Calculated properties

Hf3MnRu2 (space group P4/mmm) was studied in r2SCAN, where its magnetization M equals 0.04 μB per atom.
The (11$\bar{2}$0) face of AgMnSe$_{2}$ (space group P$\bar{3}$m1, No. 164) (film 3.8 angstroms in thickness) was studied in r²SCAN+rVV10, where its E$_{surf}$ equals 0.42 J/m2.
ScInS3 (space group P21/m) was studied in HSE06+D3, where its calculated energy gap equals 2.82 eV.
The (010) surface of Ba2SeTe (space group Pmmn) (6.8 Å film) was studied in r2SCAN, where its E$_{surf}$ equals 0.29 J/m2.
Within HSE06, Ag$_{\mathrm{Mg}}$ in MgLaCuGa (space group F$\bar{4}$3m, No. 216) (1-in-8 replacement) is found to have a substitution energy of 0.30 eV.
Within HISS, La$_{4}$SnPTe$_{2}$ (space group P2/m, No. 10) is found to have an electronic density of states near the Fermi level (within about 0.4 eV) of 0.275 states/eV per atom.
Within optB86b-vdW, the (11$\bar{2}$0) face of Ru$_{3}$Ni (space group P$\bar{6}$m2, No. 187) (film 5.3 angstroms in thickness) (remark: doubtful: it includes the strain energy of another functional's geometry) is found to have an E$_{surf}$ of 3.49 J/m2.
Within HSE06, the (100) face of HfZrTa$_{2}$Si$_{2}$ (space group I4mm, No. 107) (film 9.5 angstroms in thickness) is found to have a calculated energy gap of 0.00 eV.
The (100) face of Pt$_{4}$Ni$_{5}$ (space group I4/mmm, No. 139) (film 11.7 angstroms in thickness) was studied in HSE06 (remark: doubtful: the cells may be in different spin or electronic states, so their differences needn't come from the stated change), where its magnetization M equals 0.77 μB per atom.
Within PBEsol, CuMnNiGeO6 (space group R3) (remark: not the ground state) is found to have an electronic density of states near the Fermi level (within about 0.4 eV) of 0.431 states/eV per atom, a spin polarization near E$_{F}$ of 52.61 % and a highest spin moment of any atom of 2.372 μB.
La$_{10}$Co$_{2}$InSn (space group I4/mmm, No. 139) was studied in r2SCAN, where its formation energy equals -0.24 eV/atom.
TiV7O16 (space group P1) was studied in r2SCAN, where its calculated density equals 4.455 g/cc, its average nearest-neighbor distance equals 1.797 Å, its a-axis lattice constant equals 5.098 Å, its unit-cell edge length b equals 5.328 Å, its c-axis lattice parameter equals 9.064 Å and its average distance from Ti to its 6 nearest neighbors equals 1.964 Å.
Within r2SCAN, V$_{\mathrm{La}}^{0}$ in La$_{2}$Ni$_{2}$Zn (space group Immm, No. 71) (30-atom host supercell) is found to have an electronic density of states near the Fermi level (within about 0.4 eV) of 0.739 states/eV per atom.
P$_{\mathrm{As}}^{0}$ (site 2 of 3) in Nb$_{3}$As$_{2}$P (space group Imm2, No. 44) (36-atom host supercell) was studied in HSE12, where its electronic density of states near the Fermi level (within about 0.4 eV) equals 0.151 states/eV per atom.
Within r²SCAN+D3(BJ)-ATM, Cl$_{\mathrm{Te}}$ (next to 2 Sb and 1 Sc) in ScSbSe$_{2}$Te (space group P1, No. 1) (1-in-6 replacement) is found to have a substitution energy of -0.20 eV.
Within PBEsol+D3, Al$_{6}$AsSb$_{5}$ (space group C2, No. 5) (remark: doubtful) is found to have an electron effective mass m* of 0.23 m₀.
Within PBEsol, the (010) face of Sc$_{2}$CuGa$_{2}$ (space group C2/m, No. 12) (film 4.1 angstroms in thickness) is found to have an electronic density of states near the Fermi level (within about 0.2 eV) of 1.120 states/eV per atom.
Within HSE06, a neutral C interstitial in YGa6Al (space group P4/mmm) (64-atom cell) is found to have an electronic density of states near the Fermi level (within about 0.4 eV) of 0.335 states/eV per atom.
Within mBEEF, Bi$_{\mathrm{Mo}}$ (site 3 of 3) in WMo$_{3}$S$_{2}$Te$_{6}$ (space group Pm, No. 6) (1-in-6 replacement) (remark: doubtful: it includes the strain energy of another functional's geometry) is found to have a substitution energy of 2.69 eV.
Within vdW-DF-cx, the (100) surface of Cd4HgS4Te (space group Imm2) (8.5 Å film) (remark: doubtful: it includes the strain energy of another functional's geometry) is found to have an E$_{surf}$ of 0.47 J/m2.
Within PBEsol, the (110) face of EuCrO$_{4}$ (space group I4$_{1}$/amd, No. 141) (film 7.7 angstroms in thickness) is found to have an E$_{surf}$ of 0.55 J/m2.
La$_{\mathrm{Ba}}$ in BaO (space group P4$_{2}$/mnm, No. 136) (1-in-16 replacement) was studied in HSE06 (remark: doubtful: it includes the strain energy of another functional's geometry), where its substitution energy equals -1.24 eV.
Within HSE06, Ti$_{\mathrm{Ga}}$ (site 2 of 4) in CdGa$_{4}$P$_{4}$S (space group Cm, No. 8) (1-in-12 replacement) (remark: doubtful: it includes the strain energy of another functional's geometry) is found to have a substitution energy of 0.23 eV.
Within r²SCAN+D4, the (11$\bar{2}$0) face of SrAu$_{2}$AgZn$_{2}$ (space group P$\bar{3}$m1, No. 164) (film 4.5 angstroms in thickness) (remark: doubtful) is found to have an electronic density of states near the Fermi level (within about 0.2 eV) of 0.332 states/eV per atom.
Mg$_{2}$Ga$_{2}$S$_{2}$Se$_{3}$ (space group P$\bar{3}$m1, No. 164) was studied in HISS, where its calculated energy gap equals 2.06 eV.
Within r2SCAN, YZr$_{2}$Pt$_{9}$ (space group P4/mmm, No. 123) is found to have an electronic density of states near the Fermi level (within about 0.4 eV) of 0.344 states/eV per atom.
The (110) face of Ti$_{5}$WCo$_{4}$ (space group P4/mmm, No. 123) (film 6.4 angstroms in thickness) was studied in EAM (force field), where its E$_{surf}$ equals 1.76 J/m2.
Within M08-SO, Bi$_{\mathrm{Mg}}$ in monoclinic MgWO$_{4}$ (1-in-4 replacement) is found to have a calculated HOMO-LUMO gap of 3.420 eV, a total magnetic moment per cell of 1 μB and a highest spin moment of any atom of 0.739 μB.
Within r²SCAN+SOC, the (11-20) surface of Ba2MgAu (space group R3m) (9.5 Å film) is found to have an electronic density of states near the Fermi level (within about 0.2 eV) of 0.894 states/eV per atom.
Mg$_{2}$Sc$_{3}$Zr (space group P4/mmm, No. 123) was studied in r2SCAN, where its calculated energy gap equals 0.00 eV.
Si$_{\mathrm{Pd}}^{0}$ in HfPd$_{2}$Si$_{2}$ (space group I4/mmm, No. 139) (25-atom host supercell) was studied in MS1, where its electronic density of states near the Fermi level (within about 0.4 eV) equals 0.343 states/eV per atom.
P$_{\mathrm{O}}$ in Ca$_{4}$IrO$_{6}$ (space group R$\bar{3}$c, No. 167) (x_P = 8.33%) was studied in SOGGA (remark: doubtful: the moment doesn't fit the electron count, so bands are partly filled on this k-mesh), where its total magnetic moment per cell equals 0.638 μB and its highest spin moment of any atom equals 0.163 μB.